Computed values

Formula, Symmetry, Case, Theory, Density of states N(E) averaged over approximately EF ± 0.4 eV [states/eV per atom]
ZrTaSi, "P4/nmm, no. 129", "neutral Ta vacancy (V_Ta), 24-atom host supercell", rev-vdW-DF2, 0.580